DFT results

compound; space group; case; method; remark; electron band mass [m₀]; observed
Sn4S7Se; Cm; under uniaxial strain of +2% in the [001] direction, other dimensions fixed; PBE+D3(BJ); -; 0.40; -
Sn2SbPCl2; -; two-dimensional crystal, at the lattice parameters of Sn2AsPCl2; r²SCAN+SOC; doubtful; 0.32; -
CaSe; Fm-3m; at the lattice parameters of PbSe; DFT-r2SCAN; -; 0.45; -
wurtzite AlN; P6_3mc; under uniaxial strain of -2.4% in the [11-20] direction, other dimensions fixed; r²SCAN+D3(BJ); -; 0.32; -
alpha-B; -; +3.6% [1-100]/[0001] shear strain; WC; -; 0.67; unstrained B (β-rhombohedral, R-3m): electron mass = 4.5 m_e
V3Na2Cl8; R-3m; -; DFT-PBEsol; not the ground state; 1.38; -
Ti3CaSr2O9; P4/mmm; -; DFT-PBEsol; -; 0.53; -
ZnCdSe2; P6_3mc; under biaxial strain of +1.5% in the (0001) plane; vdW-DF-C09; -; 0.08; -
SnTiSr2O6; Pmm2; at 2.5 gigapascals; DFT (LDA); doubtful; 0.96; -
Zn2SnO3; P6_3mc; -; DFT-PBE; -; 0.45; -
ZrHf3O8; P-4m2; under biaxial strain of -2% in the (100) plane; DFT-PBE; -; 0.97; -
GeSi2N4; P2_1/m; (001) biaxial strain, ε∥ = +1.6%, ε⊥ = 0; PBE+D3; -; 0.47; -
KO3Cl; Pnma; -; DFT-r2SCAN; -; 2.77; -
In2SrBaAs2; Pm; -; DFT-PBE; -; 0.36; -
Li6NCl3; I4/m; at the lattice parameters of Li6NBr3; DFT-PBE; -; 0.43; -
AlFe2BiO6; R3; -; DFT-PBE; -; 1.73; -
Ta2SrBa3O9; P-3m1; under biaxial strain of -4.5% in the (0001) plane; GLLB-SC; -; 0.73; -
Ge3Si3N8; Imm2; uniaxial strain ε = +2.25% along [100]; PBEsol+D3; -; 0.37; -
Hf3TiO8; P-43m; -; DFT-PBE; -; 2.22; -
B4 MgO; -; +5.4% [1-100]/[0001] shear strain; DFT-PBE; -; 0.34; -
HfZr3S8; P-4m2; -; DFT-PBEsol; doubtful; 0.24; -
WMoSe2Te2; P3m1; +4.5% shear strain between [11-20] and [0001]; PBE+D3(BJ); doubtful: the differences between the cells may be largely numerical noise or rounding; 0.47; -
BaCuSF; P4/nmm; on the lattice of BaCuSeF; WC; -; 0.47; -
AlGa2LuO6; Cm; -; revPBE; -; 0.33; -